DFT results

| Compound | Space group | System | Method | Remark | Result |
|---|---|---|---|---|---|
| the reaction Mo(N(CH3)2)2* → Mo(N(CH3)2)* + N(CH3)2* on Mo(111) | - | - | harmonic transition-state theory on r2SCAN+rVV10//rev-vdW-DF2 | the same calculation in rev-vdW-DF2 missed its lab check on barriers | log10 of the forward rate constant in s⁻¹ (200 °C) 8.2; log10 of the forward rate constant in s⁻¹ (300 °C) 9.1; log10 of the forward rate constant in s⁻¹ (400 °C) 9.8; log10 of the backward rate constant in s⁻¹ (300 °C, per site at unit coverages) 8.5 |
| V_O defect in the interface region of a-SiO$_{2}$ on a-InGaZnO$_{4}$, interface model 2 | - | 6.6 Å into the amorphous InGaZnO4 from interface 1, total charge 0, reaction: the O vacancy + H2 → 2 H on its cations | r2SCAN+rVV10 | one path at one site in one model; not checked against measurements | forward barrier 1.14 eV; reverse barrier 1.80 eV; reaction energy (final less initial state) -0.66 eV |
| α-quartz SiO$_{2}$ | P3$_{2}$21, no. 154 | (Al$_{Si}$–Ge$_{Si}$) defect complex, charge 0, spin 1/2, about C1 symmetry, nucleus: O with 1 Si at 1.59 Å and 1 Al at 1.69 Å, 2.72 Å from the atom with the most spin | HSE | HSE06, which gave the structure, may spread the hole too far | net p spin on the atom (in its PAW sphere) 0.048 electrons |
| non-crystalline SiO$_{2}$ with 1 mol of OH per 6 mol of Si (simulation cell Si$_{36}$O$_{75}$H$_{6}$) | - | one CO2 molecule, at the transition state in the bottleneck of one simulation cell, within a ring of 9 Si and 9 O, centered 1.22 Å from the nearest atom of the unperturbed glass, shortest contact C···O 2.44 Å | r2SCAN+rVV10 | the glass is a bond-switching model; a lower path may be missing | harmonic wavenumber of the guest with the glass held still (7th highest mode) 180 cm-1; harmonic wavenumber of the guest with the glass held still (8th highest mode) 160 cm-1 |
| amorphous In-Ga oxide (In:Ga = 1:2) | - | O atom (bonded to 2 In and 1 Ga; 3.15 Å from the defect) at an O vacancy (charge 0; the missing O was bonded to 2 In and 2 Ga; nearest metals Ga at 1.5 Å, In at 1.9 Å, In at 2.3 Å, Ga at 2.5 Å and Ga at 3.4 Å) | HSE06 on r2SCAN geometries | such values missed their lab check; a learned potential made the glass | quadrupole coupling C_Q of ¹⁷O 4.39 MHz |
| Ti$_{3}$AlC(001)/monoclinic HfO$_{2}$(001)/Ti$_{3}$AlC(001) | - | Al atom (bonded to 1 O at 1.90 Å and 7 Ti at 2.73 to 3.10 Å; in the electrode's outer plane) in a stack | LAK ΔSCF on r2SCAN geometries | atoms' shifts narrowly missed their lab check; one small model of the interface; the stack's own moments are left out; the frozen core made Al's shifts 12% off in test molecules | core-level Al 2p binding-energy shift (relative to the mean line inside the electrode) 0.70 eV |
| zinc-blende AlAs | F-43m | C on Al's site, charge -1, no free-carrier scattering, 1e20 defects/cm³ | r2SCAN + T-matrix and Boltzmann transport | this method missed its lab check on dopants that give free carriers; the defect's scattering is probably a little low | lattice thermal conductivity at 300 K (with only the defect's force-constant change) 40.8 W/(m K) |
| wurtzite GaN | P63mc | Ir on Ga's site | HSE | - | distance from the Ir atom to its nearest neighbour, N (charge -1) 2.09 Å; displacement of the Ir atom from the lattice site (charge -1) 0.11 Å |